hexagonal Cu3P, Si_P defect, 1/6 substitution; PBEsol; lattice constant a 6.848 Å; lattice constant c 7.110 Å; mean distance from the doped site to its 8 nearest neighbours 2.390 Å; change in volume per atom 0.020 %
NbCoGe in P63mc, (11-20) surface, 6.0 Å film; LDA; net moment 0.21 μB/atom
MnS2 in P-3m1, no. 164, 2D sheet, 1-layer-thick film; SCAN+rVV10; net moment 1.00 μB/atom
Nb2Te3 in P21/m; r2SCAN; volume 25.3 Å³/atom
Mo3InS3 in P63/m, (0001) surface, 4.4 Å film; HSE06; calculated band gap 0.00 eV
ZnZr2N in Cmcm, no. 63, (001) surface plane, film 4.4 angstroms in thickness; HSE06; calculated band gap 0.00 eV
InAuPt2La3Mg2 in Amm2, no. 38, (010) surface plane, film 13.2 angstroms in thickness; HSE06; work function 2.72 eV
Zn4AgCa in F-43m, no. 216, Vac_Zn^{0} defect, 24-atom supercell, referenced to the pure elements; PET-MAD-S 1.6 (machine-learned potential); defect formation energy 0.52 eV
CrMo4 in I4/m, no. 87, (110) surface plane, film 4.9 angstroms in thickness; r2SCAN; density of states within about 0.2 eV of the Fermi level 0.928 states/eV per atom
SnGeTe2 in Pm, neutral Te vacancy (site 4 of 4), 32-atom cell, from the pure elements; PBEsol (remark: doubtful); defect formation energy 1.75 eV
BiHfSr2O6 in P21/c, no. 14, (010) surface plane, film 11.9 angstroms in thickness; WC; calculated smallest direct gap 1.594 eV
Sc4S in R-3m, no. 166, N_S defect, 1/7 substitution; LDA; density of states within about 0.4 eV of the Fermi level 1.390 states/eV per atom
Cd2BeSeTe2 in I-4m2, no. 119; MS0; energy of formation -0.47 eV/atom
Ga2Pt4Ca3 in C2/m, no. 12, (110) surface plane, film 7.8 angstroms in thickness; vdW-DF-cx (remark: doubtful); density of states within about 0.2 eV of the Fermi level 0.439 states/eV per atom
Mg2Ge in P-62m, no. 189, (10-10) surface plane, film 12.3 angstroms in thickness; r2SCAN; surface energy 0.88 J/m2
BaY2S3 in C2/m; WC; density of states within about 0.4 eV of the Fermi level 0.377 states/eV per atom
Al2Cu2PtPd3 in Fmm2, no. 42; HSE06; volume 13.7 Å³/atom
VNbO4 in Pbcn; WC; density of states within about 0.4 eV of the Fermi level 0.335 states/eV per atom; spin polarisation near the Fermi level 79.93 %; largest spin moment on one atom 1.629 μB
2H-NbSe2 in P63/mmc, no. 194, Zr_Nb defect, 1/8 substitution; optB88-vdW (remark: doubtful: the cells may differ in a second way, such as a distortion that only some of them made, so their differences needn't come from the stated change); density of states within about 0.4 eV of the Fermi level 0.666 states/eV per atom
Ir6Ti2B in Fm-3m, no. 225, Vac_Ir^{0} defect, 36 atoms per supercell; LDA; density of states within about 0.4 eV of the Fermi level 0.393 states/eV per atom
δ′-Ti2N, Se_N defect, 1/10 substitution; r2SCAN; lattice constant a 4.212 Å; lattice constant c 8.941 Å; mean distance from the doped site to its 6 nearest neighbours 2.333 Å; change in volume per atom 5.127 %
Ca2Ir3ZnGa4 in P-4m2, neutral Ga-on-Ir antisite (4-fold site), 30-atom cell; r2SCAN; density of states within about 0.4 eV of the Fermi level 0.412 states/eV per atom
NiCu4 in I4/mmm, (101) surface, 7.4 Å film; HSE06; work function 4.37 eV
SrAu3Sn3 in Pmmn, (010) surface, 11.2 Å film; SOGGA; work function 3.94 eV